We ran r2SCAN meta-GGA on Ti4AsPN2 (P-6m2) and found that its wavelength of the reflectance dip is 470 nm and its R at the reflectance dip is 53 %.